Calculated properties

Compound, Space group, Functional, Result
GeH2SI2, Cmc2_1, r2SCAN+rVV10, mean atoms-in-molecules (AIM) charge on Ge 0.77 e; mean atoms-in-molecules (AIM) charge on H 0.07 e; mean atoms-in-molecules (AIM) charge on S -0.02 e; mean atoms-in-molecules (AIM) charge on I -0.45 e
Au2Pd, I4/mmm, r²SCAN, mean atoms-in-molecules (AIM) charge on Pd 0.07 e; mean atoms-in-molecules (AIM) charge on Au -0.04 e